We ran transition-state theory on optB88-vdW//r²SCAN+rVV10 on MoCl5 adsorbed on a full inhibitor layer of HCOOH (bound by HCOOH + OH* → CHO2* + H2O; 4.1 per nm²) on amorphous SiO2 with 4.1×10¹⁴ OH/cm² (1.45 nm² cell) (remark: not checked against measurements; one patch of a glass that a learned potential made; the slab has a lower form; with estimated vibrations) and found that its Arrhenius activation energy E_a,des for desorption of the intact molecule, T = 400 °C is 0.97 eV, its log10[k_des,mol (s⁻¹)] at 250 °C is 8.2, its log10[k_des,mol (s⁻¹)] at 400 °C is 10.3 and its log10[k_des,mol (s⁻¹)] at 550 °C is 11.6.

We ran transition-state theory on optB88-vdW//r²SCAN+rVV10 on MoO2Cl2 adsorbed on a full inhibitor layer of butyl(dimethylamino)dimethylsilane (bound by SiMe2(nBu)(NMe2) + H* → SiC6H15* + C2H7N; 2.7 per nm²), less one molecule per cell, on amorphous Al2O3 with 7.2 OH per nm² (1.11 nm² cell) (remark: not checked against measurements; one patch of a glass that a learned potential made; the reference layer relaxed to a lower form; the slab has a lower form; with estimated vibrations) and found that its Arrhenius activation energy E_a,des for desorption of the intact molecule, T = 400 °C is 0.96 eV, its log10[k_des,mol (s⁻¹)] at 250 °C is 9.0, its log10[k_des,mol (s⁻¹)] at 400 °C is 11.1 and its log10[k_des,mol (s⁻¹)] at 550 °C is 12.4.

We ran transition-state theory on optB88-vdW//r²SCAN+rVV10 on butanethiol adsorbed on β-Si3N4(0001) slab with coverages of 6.0 nm⁻² for Si-H and 6.0 nm⁻² for NH (1.50 nm² cell) (remark: not checked against measurements) and found that its Arrhenius activation energy E_a,des for desorption of the intact molecule, T = 250 °C is 0.57 eV, its log10[k_des,mol (s⁻¹)] at 150 °C is 9.9, its log10[k_des,mol (s⁻¹)] at 250 °C is 11.2, its log10[k_des,mol (s⁻¹)] at 350 °C is 12.1 and its log10[k_des,mol (s⁻¹)] at 450 °C is 12.7.

We ran transition-state theory on r²SCAN+rVV10 on MoO2Cl2 adsorbed on a full inhibitor layer of butylphosphonic acid (bound by BuPO3H2 + OH* → PC4H10O3* + H2O; 3.3 per nm²) on amorphous HfO2 with 6.7×10¹⁴ OH/cm² (1.19 nm² cell) (remark: not checked against measurements; one patch of a glass that a learned potential made; the reference layer relaxed to a lower form; with estimated vibrations) and found that its Arrhenius activation energy E_a,des for desorption of the intact molecule, T = 400 °C is 0.68 eV, its lg(A/s⁻¹) for desorption of the undissociated molecule, T = 400 °C is 17.8, its log10[k_des,mol (s⁻¹)] at 250 °C is 11.2 and its log10[k_des,mol (s⁻¹)] at 400 °C is 12.7.

When (1,3-cyclohexadiene)(p-cymene)ruthenium adsorbed on a full inhibitor layer of acetylacetone (enol) (bound by Hacac → C5H7O2* + ½ H2; 2.5 per nm²) on bare Ru(0001) (1.57 nm² cell) is calculated with transition-state theory on r²SCAN+rVV10 (remark: not checked against measurements; with estimated vibrations), the Arrhenius activation energy E_a,des for desorption of the intact molecule, T = 250 °C is 0.94 eV, the lg(A/s⁻¹) for desorption of the undissociated molecule, T = 250 °C is 18.9, the log10[k_des,mol (s⁻¹)] at 150 °C is 7.8, the log10[k_des,mol (s⁻¹)] at 250 °C is 9.9 and the log10[k_des,mol (s⁻¹)] at 350 °C is 11.3.

We ran transition-state theory on optB88-vdW//r²SCAN+rVV10 on MoO2Cl2 adsorbed on a full inhibitor layer of acetic acid (bound by AcOH → C2H3O2* + ½ H2; 7.4 per nm²), less one molecule per cell, on clean tungsten (110) surface (1.48 nm² cell) (remark: not checked against measurements; the inhibitors move aside, over an unknown barrier; with estimated vibrations) and found that its Arrhenius activation energy E_a,des for desorption of the intact molecule, T = 400 °C is 1.06 eV, its log10[k_des,mol (s⁻¹)] at 250 °C is 7.7, its log10[k_des,mol (s⁻¹)] at 400 °C is 10.1 and its log10[k_des,mol (s⁻¹)] at 550 °C is 11.5.

We ran transition-state theory on r²SCAN+rVV10 on bis(acetylacetonato)dioxomolybdenum adsorbed on a full inhibitor layer of bis(dimethylamino)dimethylsilane (bound by SiMe2(NMe2)2 → SiC6H17N2* + ½ H2; 2.0 per nm²) on clean molybdenum (110) surface (1.54 nm² cell) (remark: not checked against measurements; it binds more strongly between the inhibitors; the adsorbed precursor is ionized, so this holds only at about one per cell; with estimated vibrations) and found that its Arrhenius activation energy E_a,des for desorption of the intact molecule, T = 250 °C is 1.11 eV, its lg(A/s⁻¹) for desorption of the undissociated molecule, T = 250 °C is 18.6, its log10[k_des,mol (s⁻¹)] at 150 °C is 5.3, its log10[k_des,mol (s⁻¹)] at 250 °C is 7.9 and its log10[k_des,mol (s⁻¹)] at 350 °C is 9.6.

We ran transition-state theory on r²SCAN+rVV10 on H2O adsorbed on a full inhibitor layer of 3-hexyne (bound by hexyne → C6H9* + ½ H2; 2.7 per nm²) on clean copper (111) surface (1.48 nm² cell) (remark: this method missed its lab check on layers' densities and losses) and found that its Arrhenius activation energy E_a,des for desorption of the intact molecule, T = 250 °C is 0.30 eV, its lg(A/s⁻¹) for desorption of the undissociated molecule, T = 250 °C is 14.5, its log10[k_des,mol (s⁻¹)] at 150 °C is 10.9, its log10[k_des,mol (s⁻¹)] at 250 °C is 11.6, its log10[k_des,mol (s⁻¹)] at 350 °C is 12.1 and its log10[k_des,mol (s⁻¹)] at 450 °C is 12.4.

We ran transition-state theory on HSE06-D3(BJ)//r²SCAN+rVV10 on HfCl4 adsorbed on a full inhibitor layer of 3-hexyne (bound by hexyne + H* → C6H11*; 2.7 per nm²) on amorphous TiO2 with 4.1×10¹⁴ OH/cm² (1.46 nm² cell) (remark: not checked against measurements; one patch of a glass that a learned potential made; with estimated vibrations) and found that its Arrhenius activation energy E_a,des for desorption of the intact molecule, T = 250 °C is 2.11 eV, its log10[k_des,mol (s⁻¹)] at 150 °C is -7.3, its log10[k_des,mol (s⁻¹)] at 250 °C is -2.5 and its log10[k_des,mol (s⁻¹)] at 350 °C is 0.7.

We ran transition-state theory on rev-vdW-DF2//r²SCAN+rVV10 on MoCl5 adsorbed on a full inhibitor layer of butanal (bound by butanal → C4H7O* + ½ H2; 5.6 per nm²) on bare TiN(100) (1.78 nm² cell) (remark: not checked against measurements; each molecule is taken to wait as the bound ion; the adsorbed precursor is ionized, so this holds only at about one per cell; with estimated vibrations) and found that its Arrhenius activation energy E_a,des for desorption of the intact molecule, T = 400 °C is 0.91 eV, its log10[k_des,mol (s⁻¹)] at 250 °C is 8.0, its log10[k_des,mol (s⁻¹)] at 400 °C is 10.0 and its log10[k_des,mol (s⁻¹)] at 550 °C is 11.2.